According to HSE, the (110) surface of Mg2Pd2In3 [C2/m] (7.8 Å film) has a calculated E_gap of 0.00 eV.
At the HSE level, arsenic at the copper position (As(Cu)) in NiAs-type CuSn (x_As = 6.25%) shows a mean density of states in a window of roughly ±0.4 eV centred on E_F of 0.308 states/eV per atom.
According to PET-MAD-S 1.6 (machine-learned potential), a neutral Pt vacancy (site 1 of 3) in Ca2Pt4ZnSi3 [P-4m2] (40-atom cell, from the pure elements) has a formation enthalpy of 1.60 eV.
According to SCAN, nitrogen at the oxygen position (N(O)) (site 3 of 3) in tetragonal Ti2LaKO6 [P4/mmm] (x_N = 8.33%) has a total spin moment per cell of 1 μB and a max. atomic spin moment m_s of 0.562 μB.
According to r2SCAN+SOC, trigonal GaRh3Sc2(10-10) surface [P-3m1] (7.6 Å thick film) has an electron work function of 3.76 eV.
At the PBEsol+DMFT level, tetragonal PdPt4CrP [P4/mmm] shows a largest long-lived d-shell local moment in the paramagnetic state of 3.759 μB and a largest unscreened (instantaneous) d-shell local moment of 3.950 μB.
At the GGA-PBEsol level, silicon at the antimony position (Si(Sb)) (next to 3 Ag) in hexagonal AuAgBa2Sb2 [P-6m2] (substitution level 1/8) shows a substitution energy of 1.44 eV.
According to SevenNet-l3i5 (machine-learned potential), hexagonal NbTa2ZrN4 [P-6m2] has a V/N of 11.1 Å^3/atom.
According to vdW-DF, Mn substituting for Pd in PdSe2 [Pa-3] (1 in 8) (remark: doubtful: it includes the strain energy of another functional's geometry) has a substitution energy of 0.16 eV.
According to HSE, tetragonal Cu3Pt4W [I4/mmm] has a calculated E_gap of 0.00 eV.
At the r²SCAN level, the (110) surface of HfPdAgAl [F-43m] (9.1 Å film) shows a mean density of states in a window of roughly ±0.2 eV centred on E_F of 0.528 states/eV per atom.
According to LDA, N substituting for O (next to 1 Ir and 1 W) in NbWIrO9 [P3] (1 in 27) (remark: doubtful: it includes the strain energy of another functional's geometry) has a substitution energy of 3.39 eV.